Computed values

With r2SCAN+U+rVV10, we obtain for Tl3CoBr6 (Cmc21) an average Tl Bader charge of 0.75 e, an average Co Bader charge of 1.08 e and an average Br Bader charge of -0.56 e.
Calculations on Ti4Cu2Ga5 (P2/m) with DFT (r2SCAN) yield an average Ti Bader charge of 1.15 e, an average Cu Bader charge of -0.77 e and an average Ga Bader charge of -0.62 e.
Calculations on Cs3PaU2O9 (P-3m1) with DFT (r2SCAN) yield an average Cs Bader charge of 0.82 e, an average Pa Bader charge of 2.95 e, an average U Bader charge of 2.80 e and an average O Bader charge of -1.22 e.
Calculations on GeNbS3 (Pnma) with r2SCAN+rVV10 yield an average Ge Bader charge of 0.92 e, an average Nb Bader charge of 1.81 e and an average S Bader charge of -0.91 e.
With DFT (r2SCAN), we obtain for Mg2Cu2Si (C2/c) an average Mg Bader charge of 1.59 e, an average Cu Bader charge of -1.04 e and an average Si Bader charge of -1.09 e.
Calculations on BaSn5Te7 (Cmcm) with r2SCAN+rVV10 yield an average Ba Bader charge of 1.39 e, an average Sn Bader charge of 0.73 e and an average Te Bader charge of -0.72 e.
With DFT (r2SCAN), we obtain for BiAlTeO6 (P312) an average Bi Bader charge of 2.13 e, an average Al Bader charge of 2.59 e, an average Te Bader charge of 3.44 e and an average O Bader charge of -1.36 e.
Calculations on Y3Zn3Ge2 (Cmcm) with DFT (r2SCAN) yield an average Y Bader charge of 1.66 e, an average Zn Bader charge of -0.71 e and an average Ge Bader charge of -1.43 e.
Calculations on ZrCoPtZn (F-43m) with DFT (r2SCAN) yield an average Zr Bader charge of 1.69 e, an average Co Bader charge of -0.28 e, an average Pt Bader charge of -1.64 e and an average Zn Bader charge of 0.22 e.
With DFT (r2SCAN), we obtain for Hf2ZrSb (Cmcm) an average Hf Bader charge of 0.32 e, an average Zr Bader charge of 1.22 e and an average Sb Bader charge of -1.86 e.
Calculations on Y5Rh2Sn (I4/mcm) with DFT (r2SCAN) yield an average Y Bader charge of 1.40 e, an average Rh Bader charge of -2.33 e and an average Sn Bader charge of -2.35 e.
With DFT (r2SCAN), we obtain for Sr2YRh4Sn3 (P-4m2) an average Sr Bader charge of 1.40 e, an average Y Bader charge of 1.55 e, an average Rh Bader charge of -1.10 e and an average Sn Bader charge of 0.01 e.
Calculations on HfS2Br2 (P-1) with r2SCAN+rVV10 yield an average Hf Bader charge of 2.19 e, an average S Bader charge of -0.49 e and an average Br Bader charge of -0.60 e.
With DFT (r2SCAN), we obtain for Y4Ni2AlGe4 (C2/m) an average Y Bader charge of 1.60 e, an average Ni Bader charge of -0.60 e, an average Al Bader charge of -0.03 e and an average Ge Bader charge of -1.29 e.
With r2SCAN+U, we obtain for Ba4Mn3TiO12 (R-3m) an average Ba Bader charge of 1.61 e, an average Mn Bader charge of 1.95 e, an average Ti Bader charge of 2.36 e and an average O Bader charge of -1.22 e.
Calculations on Y3Ru3Zn (Cmcm) with DFT (r2SCAN) yield an average Y Bader charge of 1.57 e, an average Ru Bader charge of -1.48 e and an average Zn Bader charge of -0.28 e.